r2SCAN run on non-crystalline In–Ga–Zn oxide with [In]:[Ga]:[Zn] = 1:2:1, Ga atom (bonded to 4 O; 3.49 Å from the defect) at an O vacancy (charge +2; the missing O was bonded to 1 In and 2 Ga; nearest metals In at 1.8 Å, Ga at 1.9 Å, Ga at 2.2 Å, Ga at 3.5 Å and Zn at 3.7 Å) (remark: such values missed their lab check; a learned potential made the glass; includes a lasting rearrangement of the glass) finished: C_Q(⁷¹Ga) = -21.1 MHz, electric field gradient asymmetry parameter = 0.28
ωB97M-V/SMD//B3LYP-D4 with 12 explicit outer waters run on HPO4²⁻ dissolved in water, singlet, protonated at phosphoryl O; ligand, in any protonation state: phosphate finished: average combined charge of the outer solvating waters in the intrinsic atomic orbital scheme = -0.63 e
RPBE + transition-state theory with r²SCAN vibrations run on Ni2Si [Pnma], stoichiometric crystal (remark: the same calculation in r2SCAN missed its lab check on diffusion in compounds; a lower path may exist) finished: activation energy for net-transport (not tracer) diffusion of Si along the a axis at 300 °C = 2.49 eV, base-10 logarithm of the net-transport diffusion coefficient of silicon along [100], as distinct from its tracer value, in cm²/s at 100 °C = -35.7, base-10 logarithm of the net-transport diffusion coefficient of silicon along [100], as distinct from its tracer value, in cm²/s at 300 °C = -24.0, base-10 logarithm of the net-transport diffusion coefficient of silicon along [100], as distinct from its tracer value, in cm²/s at 400 °C = -20.7
r2SCAN run on non-crystalline In–Ga–Zn oxide with [In]:[Ga]:[Zn] = 2:1:3, 12 non-hydroxyl O atoms (those within 4 Å of the defect) at interstitial H (charge +1; as a hydroxyl; nearest metals Zn at 2.5 Å, In at 2.7 Å, In at 2.7 Å, In at 2.7 Å and Zn at 2.9 Å) (remark: not checked against measurements; a learned potential made the glass; includes a lasting rearrangement of the glass; without the cell's charged background, about 0.2 eV higher per unit of positive charge) finished: mean O 1s ΔBE (initial state, same atoms, defective minus defect-free) = 0.03 eV
optB88-vdW//r²SCAN+rVV10 run on amorphous Al2O3 with 7.2 OH per nm², reaction [C2H5O]* + Mo(cht)(CO)3 → [C2H5O]Mo(cht)(CO)2* + CO (Mo(cht)(CO)3 = tricarbonyl(cycloheptatriene)molybdenum) at a full inhibitor layer of ethanol (bound by EtOH + OH* → C2H5O* + H2O; 5.4 per nm²), less one molecule per cell,, 1.11 nm² cell (remark: not checked against measurements; one patch of a glass that a learned potential made; the slab has a lower form) finished: reaction energy to the adsorbed products, relative to the separated reactants = 0.13 eV, ΔE, separated reactants → separated products = 0.16 eV
r²SCAN+rVV10//rev-vdW-DF2 run on SiH2OCH(CH2N(CH3)2)(CH3) adsorbed on Ni/Si-terminated NiSi(111) (remark: the same calculation in rev-vdW-DF2 missed its lab check) finished: formation energy with gas-phase CH4, NH3, H2O, SiH4 and H2 molecules as reference = 2.44 eV
r²SCAN+rVV10 run on Ge(100)-(2×1) with coadsorbed OH and H (one pair per dimer, all OH along one edge of the dimer row), band of the twist of CH2 bonded to C and N (mixed with the rock of CH3 bonded to C; the lower in wavenumber of 2 such; 2 modes per cell) at the reacting site after the step O-H* + Hf(NEtMe)4 → O-Hf(NEtMe)3* + HNEtMe, 1.3 nm² surface cell (remark: the product may have lower forms) finished: proportion of the band due to the named motion = 73 %
HSE06 on r²SCAN+rVV10 geometries run on freestanding (100)-oriented cubic fluorite CeO2 (Fm-3m) film 6 cation layers thick, adsorbate-free (remark: not checked against measurements; the k-mesh can miss a band edge) finished: χ (bulk CBM, two-surface average) = 4.80 eV
RPBE//rev-vdW-DF2 run on SiH2* → SiH* + H* on Si-terminated HfSi(210) (b < c < a) finished: activation energy (Ea) relative to the adsorbed reactant state = 0.58 eV
r²SCAN+rVV10 run on Be-doped polar orthorhombic Hf0.5Zr0.5O2 (Pca2₁) with Be on 3.12% of cation sites and charge-compensating vacancies on 1.56% of O sites, (001) film, εxx = εyy = -2%, single SQS cell (Zr16Hf15BeO63) finished: crystal volume per cation-sublattice site = 32.65 Å3, mean anion polar displacement (fluorite reference) = 0.250 Å, σ∥ (mean in-plane stress, tensile positive) = -9.6 GPa
harmonic transition-state theory on RPBE//rev-vdW-DF2 run on NH2* -> NH* + H* on PtSi(011) with Si termination, in the b < a < c setting finished: 200 °C forward rate constant, log10(k/s⁻¹) = -6.5, 300 °C forward rate constant, log10(k/s⁻¹) = -3.2, 400 °C forward rate constant, log10(k/s⁻¹) = -0.8
RPBE//r²SCAN+rVV10 run on Si(100) 2×1 with both atoms of every dimer bearing one Cl, etch step (*Si)GeCl3 + Cl(g) → *Si• + GeCl4(g) (Cl• breaking the last Ge-Si back bond, from the Ge side; once the site has reacted with 2 Cl2; Ge in place of the reacting Si atom), 1.18 nm² supercell (remark: not checked against measurements; includes the strain of a crowded layer; its electronic state is in doubt) finished: energy to desorb the gaseous product = -0.21 eV
LAK on r²SCAN geometries run on non-crystalline In–Ga–Zn oxide with [In]:[Ga]:[Zn] = 2:1:2, O atom (bonded to 4 In; 3.81 Å from the defect) at an O vacancy (charge 0; the missing O was bonded to 1 In, 1 Ga and 1 Zn; nearest metals Zn at 1.7 Å, In at 1.8 Å, Ga at 2.4 Å, Zn at 2.9 Å and In at 3.2 Å) (remark: such values missed their lab check; a learned potential made the glass) finished: ¹⁷O quadrupolar coupling constant C_Q = -2.75 MHz
PBEsol run on antipolar orthorhombic (Pbca) Hf0.5Zr0.5O2 with Sc on 6.25% of the cation sites and compensating vacancies on 1.56% of the O sites, clamped to the polar phase's (001) plane at 0% biaxial strain, in its own lowest orientation, one quasi-random Hf15Zr15Sc2O63 cell (remark: not checked against measurements) finished: shortest pseudocubic lattice parameter = 5.017 Å, intermediate pseudocubic lattice parameter = 5.034 Å, largest pseudocubic lattice parameter = 5.233 Å
HSE06 + Boltzmann transport with a constant mean free path run on CaIrSi3 [I4mm], r2SCAN structure (remark: not checked against measurements) finished: transverse orbital magnetoresistance Δρ/ρ at Bλ = 100 T nm (averaged over three axes) = 1.3 %, transverse orbital magnetoresistance Δρ/ρ at Bλ = 1000 T nm (averaged over three axes) = 32 %, longitudinal orbital MR (three-axis average, field × mean free path = 100 T nm) = 0.43 %, longitudinal orbital MR (three-axis average, field × mean free path = 1000 T nm) = 13 %
PBE0-D3(BJ) run on gaseous Hf(OH)4 finished: d_Hf-O (central atom-ligand bond) = 1.926 Å, IAO partial charge of the central Hf atom = 1.66 e, QTAIM charge on the central Hf = 2.73 e
r²SCAN ΔSCF on r²SCAN+rVV10 geometries run on SiO2(101) (α-cristobalite, single SiOH: 4.9 nm⁻²), O atom (in C9H24HfN3O3; bonded to H and O) of the adsorbed product of the step O-Hf(NEtMe)3* + O3 → O-Hf(NEtMe)2(NMeCHMe-OOOH)* (earlier: Hf(NEtMe)4 binds at O-H and loses NEtMe as HNEtMe), surface coverage 0.61 nm⁻² (remark: not checked against measurements; the product may have lower forms) finished: initial-state (IS) contribution to the O 1s core-electron binding energy (CEBE) shift from O bound to another O atom in gaseous O3 = -0.50 eV
PBEsol on rescaled r²SCAN geometries run on ScAl3 [Pm-3m], unsupported (100) film with a thickness of 0.61 nm, made, 3 atomic layers, Al-terminated on both sides, ordered F adlayer of 6 atoms/nm² on the top surface, T = 300 K, transport along [010] (remark: not checked against measurements) finished: width-normalised Sharvin conductance GSh/W = 5.34 G₀/nm, ballistic electrical conductance divided by cross-section area = 0.677 ×10¹⁵ S/m², bulk-normalized ballistic conductance per area = 1.16, relative conductivity σ/σ_bulk (constant-τ approximation, same τ for both) = 0.840, ballistic conductance relative to the clean film along the same crystal direction = 0.941
rev-vdW-DF2 run on CN adsorbed on the Ru(10-11) surface (remark: this method missed its lab check) finished: formation energy taking CH4(g), NH3(g) and H2(g) as reference states = 1.10 eV
ωB97X-D3(BJ) run on gaseous AlH2(OiPr), name: dihydrido(isopropoxo)aluminium finished: central atom–ligand distance d(Al–H) = 1.585 Å, d(Al–O) = 1.690 Å, ∠H–Al–H = 124 degrees, min ∠H-Al-O = 117 degrees, maximum H-Al-O angle = 119 degrees
HSE06 run on Si vacancy near the interface of SiO2 on 4H-SiC(11-20), site coordinated to 4 C in the 4H-SiC layer, at a distance of 5.3 Å from interface 2 (remark: one site in one model; one charge is only metastable; this method missed its lab check) finished: defect level (-3/-4) above EV of 4H-SiC = 3.31 eV, -3/-4 defect level measured down from the conduction-band bottom of 4H-SiC = -0.18 eV, (-3/-4) charge transition level above the VBM of amorphous SiO2 = 5.44 eV, (-3/-4) charge transition level below the CBM of amorphous SiO2 = 2.03 eV
PBEsol run on rutile modification of TiO2, (101)-oriented film under +1% biaxial strain, space group P1 (remark: not checked against measurements; its symmetry isn't settled) finished: lowest non-acoustic phonon frequency at the gamma point (24-atom cell, LO-TO splitting omitted) = 9 1/cm, highest optical phonon frequency at q = 0 (24-atom cell, no non-analytical correction) = 783 1/cm
HSE06 run on Se adsorbed on free-standing single-layer 2H-MoTe2 (remark: not checked against measurements) finished: ΔHf (neutral, Δμ_Se = 0, bulk Se reference) = 0.92 eV
RPBE//rev-vdW-DF2 run on the reaction CHC* → C2* + H* on N-terminated ε-TaN(10-11) (remark: not checked against measurements) finished: ΔE of reaction with adsorbates at infinite separation = -0.35 eV